Computed values

With DFT (PBEsol), we obtain for the band of the Si-H stretch of SiH bonded to two Cl and Si (one mode per cell) at the reacting site after the step SiHCl3(g) → SiHCl2* + Cl* (at two neighbouring top atoms (bare Si and bare Si)) on otherwise hydrogen-covered silicon (111) face (A_cell = 1.2 nm²) (remark: the product may have lower forms) a d_avg of the bonds involved in the stretching mode of 1.495 angstrom.

With r2SCAN on HSE06 geometries, we obtain for the La-Al pair (La_Hf–Al_Hf) in HfZrO4 in Pc (polar orthorhombic phase, Hf and Zr in alternate (001) planes, charge -1, spin 1/2, about C1 symmetry, nucleus: O with 2 Hf at 2.05 to 2.13 Å and 1 Zr at 2.17 Å, 4.86 Å from the atom with the most spin) (remark: this charge is never the stable one) a ¹⁷O quadrupole coupling constant of 1.05 MHz and a Voronoi spin population of the atom of 0.026 electrons.